First-principles data

Q: What does rev-vdW-DF2 give for GST-124 (R3m, #160) (ε$_{biax}$ = -1% in the (0001) plane)?
A: The mean atomic volume is 31 Å³/atom.

Task: estimate the PBEsol result for CaMgGe (P4/nmm).
Answer: mean atomic volume 23 Å³/atom

Task: estimate the LDA result for V3Co (Pm-3n).
Answer: mean atomic volume 12 Å³/atom

Task: estimate the PBEsol result for tin ditelluride (Pnnm, #58).
Answer: mean atomic volume 33 Å³/atom

Task: estimate the GAM result for ZrPd2Zn (P63/mmc).
Answer: mean atomic volume 18 Å³/atom

Task: estimate the r2SCAN+SOC result for W$_2$Ta$_3$ (C2/m, #12).
Answer: mean atomic volume 17 Å³/atom

Q: What does LDA give for In3Te4 (R-3m) (+1.5% uniaxial strain along [1-100])?
A: The mean atomic volume is 30 Å³/atom.

Task: estimate the r2SCAN+D3(BJ) result for ordered Si$_{0.5}$Ge$_{0.5}$Cl$_2$ (Pmn2$_1$, #31).
Answer: mean atomic volume 28 Å³/atom